DFT results

Crystal & System & Theory & Remark & Quadrupole coupling constant C_Q(²⁷Al) [MHz] & Site spin magnetisation (Voronoi-cell integration) [electrons] \\
\hline
sapphire (Al2O3) & defect pair of H at an interstitial site and H at an interstitial site, charge +1, spin 1/2, about C1 symmetry, nucleus: Al with 6 O at 1.90 to 1.93 Å and 1 H at 1.98 Å, 1.98 Å from the atom with the most spin & PBEsol on HSE06 geometries & this charge is never the stable one & 0.27 & 0.001 \\